Calculated properties

r²SCAN+rVV10 predicts that TiCl4 adsorbed on hydroxylated monoclinic ZrO2(-111), with 2.3 terminal OH, 2.3 bridging OH and 2.3 H2O per nm² (coverage 0.75 per nm², intact) (remark: partly dissociated, with a bond stretched by over 18%; a bond of the surface opens) has a shortest bond from adsorbate Cl to surface Zr of 2.65 Å, a shortest bond from adsorbate Ti to surface O of 1.87 Å, a shortest hydrogen bond (O-H···Cl, from the surface's H to the acceptor) of 2.07 Å and a largest change in Ti-Cl bond length on adsorption of 0.534 Å.